First-principles data

Ga3B5N7As in R3m, Be substituting for B (site 3 of 5), 5% Be / r2SCAN+D3(BJ) / length of lattice vector a: 2.745 Å / c lattice constant: 65.80 Å / avg. dopant–NN distance (4 neighbors): 1.719 Å / ΔV/V (per-atom volumes): 0.744 %
Pt2Ag3 in I4/mmm / DFT (r2SCAN) / length of lattice vector a: 2.798 Å / c lattice constant: 20.83 Å / theoretical density: 14.53 g/cm3 / mean nearest-neighbour distance: 2.798 Å / minimum distance between any two atoms: 2.798 Å
orthorhombic strontium stannate in Pnma, substitutional Al on the Sn site (Al(Sn)), 1-in-8 replacement / DFT (r2SCAN) / length of lattice vector a: 5.681 Å / b-axis length: 8.036 Å / c lattice constant: 5.696 Å / avg. dopant–NN distance (6 neighbors): 1.948 Å / ΔV/V (per-atom volumes): -1.916 %
Mg6FePd5In2 in C2/m, far pair / DFT (r2SCAN) / length of lattice vector a: 15.63 Å / b-axis length: 8.909 Å / c lattice constant: 8.757 Å / closest separation of the Fe atom pair: 5.387 Å
BaIr4In6, thin film exposing the (001) face, thickness: approx. 10 Å, indexing: ordered cell / DFT (PBEsol) / length of lattice vector a: 6.990 Å / mean nearest-neighbour distance: 2.673 Å / thickness d from the bottommost to the topmost atom: 8.859 Å
LaZr2Ga2 in I4/mmm / DFT (r2SCAN) / length of lattice vector a: 4.355 Å / c lattice constant: 12.53 Å
MgCdZn4O6, thin film exposing the (100) face, ~13 Å slab cut parallel to the {001} planes of the tetragonal parent structure / DFT (PBEsol) / length of lattice vector a: 3.069 Å / b-axis length: 6.186 Å / mean nearest-neighbour distance: 2.124 Å / thickness d from the bottommost to the topmost atom: 11.10 Å
BaHfAs2 in P63/mmc / DFT (r2SCAN) / length of lattice vector a: 4.064 Å / c lattice constant: 14.76 Å
GeSb2Se2Te2 in R-3m / DFT (r2SCAN) / length of lattice vector a: 4.155 Å / c lattice constant: 38.32 Å / theoretical density: 6.341 g/cm3 / mean nearest-neighbour distance: 2.907 Å / minimum distance between any two atoms: 2.813 Å
ZrWN2 in P-6 / DFT (r2SCAN) / length of lattice vector a: 5.273 Å / c lattice constant: 5.863 Å
MnIr7 in I4/mmm / DFT (r2SCAN) / length of lattice vector a: 5.422 Å / c lattice constant: 7.680 Å
Ta2Nb2RuCo7 in C2/m / DFT (PBEsol) / length of lattice vector a: 8.291 Å / b-axis length: 4.724 Å / c lattice constant: 8.178 Å
Hg2Zn3S4Se in Cm, substitutional Sb on the S site (Sb(S)) (site 3 of 4), 1-in-20 replacement / DFT (r2SCAN) / length of lattice vector a: 13.34 Å / b-axis length: 3.969 Å / c lattice constant: 9.868 Å / avg. dopant–NN distance (4 neighbors): 2.617 Å / ΔV/V (per-atom volumes): 1.370 %
Ba2NiP in R3m / DFT (r2SCAN) / length of lattice vector a: 4.179 Å / c lattice constant: 26.16 Å
BaLaO in P4/nmm / DFT (r2SCAN) / length of lattice vector a: 4.207 Å / c lattice constant: 13.67 Å
Hf4NbC2N3 in Cm, Si substituting for C (site 1 of 2), 1 in 6 / DFT (r2SCAN) / length of lattice vector a: 10.30 Å / b-axis length: 4.593 Å / c lattice constant: 7.262 Å / avg. dopant–NN distance (6 neighbors): 2.425 Å / ΔV/V (per-atom volumes): 3.426 %
Ta2MnIn in P4/mmm / DFT (r2SCAN) / length of lattice vector a: 2.949 Å / c lattice constant: 7.802 Å / theoretical density: 13.01 g/cm3 / mean nearest-neighbour distance: 2.692 Å / mean Ta–neighbor distance (4 nearest neighbors): 2.607 Å
In5AlAs4Sb2 in P3m1, substitutional Zn on the In site (Zn(In)) (site 2 of 5), 1-in-15 replacement / DFT (r2SCAN) / length of lattice vector a: 4.320 Å / c lattice constant: 21.65 Å / avg. dopant–NN distance (4 neighbors): 2.496 Å / ΔV/V (per-atom volumes): -1.809 %
Fe5CoPt4 in Pmmm, Pd substituting for Co, 1 in 4 / DFT (r2SCAN) / length of lattice vector a: 2.739 Å / b-axis length: 3.627 Å / c lattice constant: 13.67 Å / avg. dopant–NN distance (12 neighbors): 2.657 Å / ΔV/V (per-atom volumes): 0.640 %
TaNbW2S8 in P-6m2, substitutional Cl on the S site (Cl(S)) (site 2 of 4), 1-in-24 replacement / r2SCAN+D3(BJ) / length of lattice vector a: 3.246 Å / c lattice constant: 24.33 Å / avg. dopant–NN distance (3 neighbors): 2.509 Å / ΔV/V (per-atom volumes): -0.829 %
Sn2Mo2S5Se3 in Cm, substitutional P on the S site (P(S)) (next to 3 Sn), 1-in-15 replacement / r2SCAN+D3(BJ) / length of lattice vector a: 12.91 Å / b-axis length: 3.445 Å / c lattice constant: 12.32 Å / avg. dopant–NN distance (3 neighbors): 2.548 Å / ΔV/V (per-atom volumes): -0.053 %
LaCu4In in Cmmm / DFT (r2SCAN) / length of lattice vector a: 5.200 Å / b-axis length: 9.441 Å / c lattice constant: 4.259 Å / theoretical density: 8.067 g/cm3 / mean nearest-neighbour distance: 2.648 Å / mean In–neighbor distance (8 nearest neighbors): 2.734 Å
Sr2Pd4GeBi3 in P-4m2 / DFT (r2SCAN) / length of lattice vector a: 4.728 Å / c lattice constant: 10.81 Å
alpha-dicobalt silicide, substitutional Li on the Co site (Li(Co)) (site 1 of 2), 1-in-16 replacement / DFT (PBEsol) / length of lattice vector a: 4.811 Å / b-axis length: 3.687 Å / c lattice constant: 6.961 Å / avg. dopant–NN distance (13 neighbors): 2.510 Å / ΔV/V (per-atom volumes): 0.361 %